{"compound": "ordered YGa0.2Al0.8", "space_group": "P4/mmm", "method": "MACE-MPA-0 (machine-learned potential)", "bulk modulus [GPa]": 64}
{"compound": "intermetallic Pd3In(0001) slab", "space_group": "P6_3/mmc", "system": "20.4 Å thick film", "method": "r2SCAN+rVV10", "density of states within about 0.2 eV of the Fermi level [states/eV per atom]": 0.710}
{"compound": "lead tin oxide (Pb3SnO6)", "space_group": "R-3", "method": "DFT (PBEsol)", "volume [Å³/atom]": 14.4}
{"compound": "CmCl3(10-10) slab", "space_group": "P6_3/m", "system": "6.4 Å thick film", "method": "PBEsol+U", "largest spin moment on one atom [μB]": 6.731}
{"compound": "HfSTe", "space_group": "P2_1/m", "system": "neutral Cu interstitial, relative to the pure elements, supercell of 24 atoms", "method": "rVV10", "defect formation energy [eV]": 0.82}
{"compound": "namansilite (NaMnSi2O6)", "system": "Sn at the Mn position, 1/4 substitution", "method": "r2SCAN+rVV10", "remark": "doubtful: it includes the strain energy of another functional's geometry", "substitution energy [eV]": 0.88}
{"compound": "NbMnRu2", "space_group": "P4/mmm", "system": "Re substituting for Mn, 1 in 8", "method": "r2SCAN meta-GGA", "remark": "doubtful: it includes the strain energy of another functional's geometry", "substitution energy [eV]": 1.55}
{"compound": "vanadium niobium oxide (VNbO4)", "space_group": "Pmma", "method": "PBEsol+DMFT", "largest lasting moment of a d shell in the paramagnet [μB]": 1.876, "largest instantaneous moment of a d shell [μB]": 2.155}